DFT results

transition-state theory on rev-vdW-DF2//r2SCAN+rVV10 gives the reaction MoF6 → MoF5* + F* at a full inhibitor layer of acetylacetone (enol) (bound by Hacac → C5H7O2* + ½ H2; 3.4 per nm²) on bare TiN(100) (1.78 nm² cell, gas at 10 Pa) (remark: not checked against measurements; a product has no bond to the surface, and might desorb; each molecule is taken to wait as the bound ion; from a constrained structure, not a true saddle; its electronic state is in doubt; the adsorbed precursor is ionized, so this holds only at about one per cell; the product can fall back, so it assumes a further step that takes 1 s; the top may be a constrained point on the way into the layer; with estimated vibrations) a log10 of the net turnover frequency in s⁻¹ at 250 °C, neglecting competing reactions of -6.5, a log10 of the net turnover frequency in s⁻¹ at 400 °C, neglecting competing reactions of -2.7 and a log10 of the net turnover frequency in s⁻¹ at 550 °C, neglecting competing reactions of -1.9. LDA on r2SCAN+rVV10 geometries gives an unsupported (10$\bar{1}$0) nanosheet of 6 cation layers taken from the wurtzite polymorph of ZnO (P6_3mc) (2-by-1 cell, both faces clean) (remark: not checked against measurements) a surface energy σ (mean of both faces) of 1.13 J/m2, a total energy minus that of bulk wurtzite (B4, P63mc) of 198.1 meV per cation and an abs(E$_{vac}$(top face) − E$_{vac}$(bottom face)) of 0.01 eV. transition-state theory on rev-vdW-DF2//r2SCAN+rVV10 gives the reaction Hacac → acac* + H* (by O-H scission; Hacac = acetylacetone (enol)) on amorphous HfO$_2$ with 6.7 OH per 100 Å² of surface (A = 1.19 nm², P = 10 Pa) (remark: this method missed its lab check on sticking probabilities; one patch of a glass that a learned potential made; with estimated vibrations) a log10[k(250 °C)/s⁻¹] for the adsorbed precursor state reacting of 10.7. DFT (r2SCAN) predicts that As solute atom at an B lattice site, coherent TB on (111), in B1 N1 (space group F$\bar{4}$3m) (twinned by rotation, not reflection, net charge 0) has an arsenic Bader net charge at the nearest site to the fault plane of 1.58 e, a nearest-neighbor distance of As on the site nearest the fault plane of 1.823 Å, a Bader charge on As in the bulk-like region far from the fault of 1.61 e, a nearest-neighbor distance of As far from the fault of 1.813 Å and a relaxation volume far from the fault of 12.2 Å^3.